r²SCAN predicts that trigonal BaSr$_{2}$ (P$\bar{3}$m1, no. 164) has a theoretical density of 2.90 g/cc and a cohesive energy (E$_{coh}$) of 1.86 eV/atom.
the learned potential PET-OMATPES, at its own relaxed structure and not DFT's predicts that tetragonal BiLaNi (I4$_{1}$md, no. 109) has an average atomic volume at the MLIP-relaxed geometry of 25.36 Å3/atom, a formation energy ΔE$_{f}$ predicted by a machine-learned interatomic potential (MLIP) for its own relaxed structure of -0.675 eV/atom and a ML-potential energy above competing phases at the potential's own optimised structure of 190 meV per atom.
DD-r2SCANH gives orthorhombic BeO$_{3}$Ti (Pmc2$_{1}$, no. 26) a DD-r2SCANH minimum direct gap minus fundamental gap of 0.04 eV.
r²SCAN predicts that rhombohedral La$_{3}$Pt$_{4}$ (R$\bar{3}$, no. 148) has a net spin moment of 0.0 Bohr magnetons per atom.